We ran B2GP-PLYP-D3(BJ)//ωB97X-D3(BJ) on O⁺ fragment ion production via e⁻ + TiOBr → TiBr + O⁺ + 2e⁻ in the gas phase (remark: not checked against measurements) and found that its thermochemical threshold energy at 0 K is 20.85 eV.

When the gas-phase dissociative ionization e⁻ + BF3(NHMe2) → BF3 + HNMe2⁺ + 2 e⁻ is calculated with CCSD(T)//ωB97X-D3(BJ) (remark: not checked against measurements), the thermochemical threshold energy at 0 K is 9.51 eV.